Crystal; Space group; System; Functional; r2SCAN E_ads(H2, molecular) [eV]
cubic La3PI3(110) slab; I4132; -; DFT-r2SCAN; -0.44
rhombohedral Zn5Se4S(11-20) slab; R3m; -; DFT-r2SCAN; -0.06
tetragonal Sc2CoZn(001) slab; P4/mmm; -; DFT-r2SCAN; -0.12
tetragonal TiMo8(110) slab; I4/mmm; -; DFT-r2SCAN; -0.45
orthorhombic Gd3GaO(100) slab; Pnma; -; DFT-r2SCAN; -0.14
orthorhombic ZrCuGe(210) slab; Pnma; -; DFT-r2SCAN; -0.37
La6In2O; Fm-3m; (110) surface; DFT-r2SCAN; -0.11
tetragonal Ca2ZrO4(110) slab; P4122; -; DFT-r2SCAN; -0.13
Ho3CuSnS7; P63; (10-10) surface; DFT-r2SCAN; -0.25
Cr2GaN; P63/mmc; (10-10) surface; DFT-r2SCAN; -0.22
La9Bi5O5; P4/n; (001) surface; DFT-r2SCAN; -0.09
WBe12; I4/mmm; (110) surface; DFT-r2SCAN; -0.26
hexagonal Cu7Ge(10-10) slab; P-6m2; -; DFT-r2SCAN; -0.07
monoclinic silver orthovanadate (Ag3VO4); C2/c; (11-1) facet; DFT-r2SCAN; -0.29
chalcopyrite GaAlAs2(110) slab; I-42d; -; DFT-r2SCAN; -0.05
Zr5Te4; I4/m; (110) surface; DFT-r2SCAN; -0.24
Ba6GeO2; C2/m; (001) surface; DFT-r2SCAN; -0.08
tetragonal NiHf2N2(001) slab; I4/mmm; -; DFT-r2SCAN; -0.09
AlB2-type zirconium diboride(10-11) slab; -; -; DFT-r2SCAN; -0.32
Ba5V5O14; Cm; (010) surface; DFT-r2SCAN; -0.26
orthorhombic Sc3Sb2Se(010) slab; Immm; -; DFT-r2SCAN; -0.18
Sm2MgSe4; Fd-3m; (310) surface; DFT-r2SCAN; -0.19
MgRu2O6; P42/mnm; (110) surface; DFT-r2SCAN; -0.22
monoclinic LaTa3O9(10-1) slab; P21/m; -; DFT-r2SCAN; -0.11
Zr4TiN5; C2/m; (31-2) surface; DFT-r2SCAN; -0.14
AgMg2InTe4; I-42m; (102) surface; DFT-r2SCAN; -0.09
orthorhombic LaCu5Sn(011) slab; Pnma; -; DFT-r2SCAN; -0.13
LiMgGa4; P-3m1; (0001) surface; DFT-r2SCAN; -0.10
monoclinic Sc7Mg5(20-1) slab; Cm; -; DFT-r2SCAN; -0.24
hexagonal Sc4GeN3(10-10) slab; P63/mmc; -; DFT-r2SCAN; -0.16
tetragonal Pd2AuH2(001) slab; I4/mmm; -; DFT-r2SCAN; -0.09
orthorhombic Er2Cu3In5(010) slab; Cmc21; -; DFT-r2SCAN; -0.12